{"formula": "Li2HoIO6", "sg": "R-3", "xc": "HSE", "remark": "4f levels left out", "computed band gap [eV]": 4.9}
{"formula": "monoclinic K2PaI2Br4", "sg": "#12", "xc": "HSE", "computed band gap [eV]": 3.3}